DFT results

At the r2SCAN+rVV10 level, the Pt₂GeSi(100) surface [Pmma, orthorhombic] (slab thickness = 9.8 Å) shows a work function of 4.9 eV.
According to AM05, a Kᵢ⁰ center in K₂AgCoH₆ [P-3m1, trigonal] (relative to the pure elements, supercell of 30 atoms) (remark: doubtful: it includes the strain energy of another functional's geometry) has a formation energy of 1.5 eV.
At the SCAN level, AuGa₅Te₈ [P-42m, tetragonal] shows a formation energy of -0.3 eV/atom.
According to DFT (LDA), a neutral Si vacancy (site 2 of 3) in GeSi5 [P2/c] (48-atom cell, Ge-rich) (remark: doubtful: it includes the strain energy of another functional's geometry) has a formation energy of 3.8 eV.
At the DFT-r2SCAN level, the La₅AgIn₄(110) surface [P4/mmm, tetragonal] (slab thickness = 7.8 Å) shows a density of states within about 0.2 eV of the Fermi level of 1.182 states/eV per atom.
At the DFT-r2SCAN level, a Hf_Y center (site 2 of 2) in Y₃Zn₂Ga₄ [C2/m, monoclinic] (1 out of 9) shows a substitution energy of 0.9 eV.
At the WC level, a Zn_Mg⁰ center in MgAu₂ZnAl [P3m1, trigonal] (relative to the pure elements, supercell of 30 atoms) (remark: doubtful: it includes the strain energy of another functional's geometry) shows a formation energy of 0.7 eV.
At the MACE-MPA-0 (machine-learned potential) level, an O_Br center in rock salt silver(I) bromide [Fm-3m, cubic] (1 out of 16) shows a substitution energy of 1.0 eV.